TASK on r2SCAN geometries predicts that InGaZnO4 (R3m) with Zr on 4% of the Zn sites (4.9×10²⁰ cm⁻³) (crystal with Ga and Zn in separate layers, periodic array of neutral dopants, at the undoped r2SCAN lattice, no spin-orbit coupling) (remark: not checked against measurements) has a mean energy of the Zr d level in the conduction band (above the valence band edge) of 5.11 eV, a bottom of the Zr d level in the conduction band (above the valence band edge) of 5.07 eV, a top of the Zr d level in the conduction band (above the valence band edge) of 5.17 eV, a filling of the Zr d level in the conduction band of 0.0 % and a share on Zr of the Zr d level in the conduction band of 54 %.